Compound; Space group; Theory; Calculated bandgap energy [eV]
CdPb₃SSeTe₂; Fmmm, No. 69; HSE06 hybrid DFT; 0.74